Calculated properties

Calculations on BaFe3InO7 in P312 with DFT-r2SCAN yield an energy of formation of -1.99 eV/atom.
With DFT-PBEsol, we obtain for AgBiOI<sub>2</sub> in P2<sub>1</sub>/m, monoclinic an energy of formation of -0.66 eV/atom.
Calculations on LiAlS2 in Pna21 with DFT-PBE yield an energy of formation of -1.30 eV/atom.
With DFT-r2SCAN, we obtain for Mn2RhAu in I4/mmm an energy of formation of -0.44 eV/atom.
Calculations on Ag2BrCl3 in R-3m with DFT-r2SCAN yield an energy of formation of -0.45 eV/atom.
With DFT-r2SCAN, we obtain for BaBe<sub>4</sub>O<sub>5</sub> in Cmm2, orthorhombic an energy of formation of -2.87 eV/atom.
Calculations on copper disulfide in Pnnm, orthorhombic with r2SCAN+rVV10 yield an energy of formation of -0.21 eV/atom.
With DFT-r2SCAN, we obtain for Mn2IrGe in P4/mmm an energy of formation of -0.35 eV/atom.